{"formula": "Cs2AgF5", "sg": "P4/mmm", "xc": "TM", "remark": "doubtful: it includes the strain energy of another functional's geometry", "heat of formation [eV per atom]": -2.1}
{"formula": "Sn4PSe3", "sg": "I4/mmm", "xc": "HSE06", "remark": "doubtful: it includes the strain energy of another functional's geometry", "heat of formation [eV per atom]": -0.2}
{"formula": "GdCoBC", "sg": "Cc", "xc": "r²SCAN", "remark": "doubtful", "heat of formation [eV per atom]": -0.4}
{"formula": "SrPdNiGa5", "sg": "Imm2", "xc": "r²SCAN", "heat of formation [eV per atom]": -0.5}